First-principles data

MACE-MPA-0 (machine-learned potential) predicts that Pt8Cu [I4/mmm] has a bulk modulus of 242 GPa. PET-OMat-S (machine-learned potential) predicts that Ti3Ni2Si3Ge [#8] has a formation energy of -0.63 eV per atom. DFT (r2SCAN) predicts that TiBi2RuO6 [R3] (remark: without LO-TO splitting) has a highest zone-center phonon of 662 cm⁻¹. SevenNet-l3i5 (machine-learned potential) gives Sc4C3 [I-43d] (-2.4% biaxial strain in the (110) plane, other dimensions held) an energy relative to the unstrained cell of 17.03 meV/atom and a mean in-plane stress, positive in tension of -8.855 GPa. DFT (PBEsol) gives LaPbHfAs3 [#11] a formation energy of -0.76 eV per atom. hybrid DFT (HSE06) predicts that Mg5Ag3 [#65] has a density of states within about 0.2 eV of the Fermi level of 0.232 states/eV per atom. r2SCAN+D3(BJ)-ATM predicts that Sc4Ir3 [R-3m] (-0.5% uniaxial strain along [11-20]) has a density of states within about 0.2 eV of the Fermi level of 0.577 states/eV per atom. DFT (PBEsol) gives Ba2YAuO6 [#123] (P4/mmm ordered phase, 67% dissimilar pairs) (remark: doubtful) a density of states within about 0.4 eV of the Fermi level of 0.734 states/eV per atom. HISS predicts that Na2SiMoN4 [#82] has an electron effective mass of 1.80 electron masses. r2SCAN+rVV10 gives NbW2Se4Te2 [#156] a lattice constant a of 3.385 Å, a lattice constant c of 21.15 Å, a density of 8.164 g/cm³ and a mean distance to the nearest neighbour of 2.624 Å. hybrid DFT (HSE06) predicts that BaPb3S4 [#123] (remark: doubtful: it includes the strain energy of another functional's geometry) has a formation energy of -0.97 eV per atom. hybrid DFT (HSE06) gives In2Al3As3Sb2 [#44] ((001)-plane biaxial strain: +1%) a computed band gap of 1.03 eV. DFT (PBEsol) gives NbPtAg3Pd [#6] (Pm atomic arrangement) a density of states within about 0.4 eV of the Fermi level of 0.646 states/eV per atom. DFT (PBEsol) gives Ta3WCo8 [#160] (non-spin-polarized) a lattice constant a of 4.687 Å, a lattice constant c of 22.96 Å, a density of 13.66 g/cm³ and a mean distance to the nearest neighbour of 2.455 Å. DFT (r2SCAN) predicts that Cs2Rb2KCuP2 [#166] has a volume of 34.0 Å³ per atom. PET-MAD-S 1.6 (machine-learned potential) gives Zr2Ti2Si3GeTe4 [#6] (remark: doubtful: it relaxed to a cell whose proportions differ from the given one's by over 8%) a transverse speed of sound in a polycrystal of 2.254 km/s and an elastic Debye temperature of 263.8 K. AM05 gives zinc-blende CdSe ((110)-plane biaxial strain: +0.8%) a hole mass (harmonic mean over directions) of 0.158 m_e, an energy relative to the unstrained cell of 0.843 meV/atom and a mean in-plane stress, positive in tension of 0.622 GPa. When unstrained CdSe (P63mc) is measured, the hole mass is 0.6 m_e (density-of-states). SevenNet-l3i5 (machine-learned potential) predicts that Zr4N2SbS [#187] (remark: doubtful: it relaxed to a cell whose proportions differ from the given one's by over 8%) has a lowest optical phonon at the zone centre (negative if imaginary) of 66.20 cm⁻¹. SCAN+rVV10 predicts that Ru5NiSi6 [C2/m] (+2% uniaxial strain along [010]) has a density of states within about 0.4 eV of the Fermi level of 0.406 states/eV per atom. PET-OMat-S (machine-learned potential) gives PbMgSe2 [#8] a shear modulus (Hill average) of 27.19 GPa, a Young's modulus (Hill average) of 69.21 GPa, a highest zone-centre vibration of the computed cell of 220.7 cm⁻¹, an energy relative to the C2/m order of -10.79 meV/atom, a Poisson's ratio (Hill average) of 0.273 and a longitudinal speed of sound in a polycrystal of 3.700 km/s. DFT (r2SCAN) gives TiCr5Ga2 [P-4m2] a formation energy of 0.09 eV per atom. DFT (PBEsol) gives Al5N3O3 [#25] (remark: without LO-TO splitting) a highest zone-center phonon of 1004 cm⁻¹. OFR2 gives Nb3ZrBi2P2 [P3m1] a density of states within about 0.2 eV of the Fermi level of 0.567 states/eV per atom. DFT (PBEsol) predicts that LaErAg2Si2 [P-3m1] has a volume of 21.3 Å³ per atom.